DFT results

crystal	symmetry	method	result
In2Se3	Imm2, orthorhombic	r2SCAN+rVV10	net magnetic moment μ 0.0 Bohr magnetons per atom
SrFe2P4O14	P-1, triclinic	r2SCAN+U	highest magnetic moment on any atom 4.06 μ_B; saturation magnetic polarisation Js 0.00 T; magnetic energy difference ΔE = E_other − EFM (lowest-energy other order) -14 meV per magnetic atom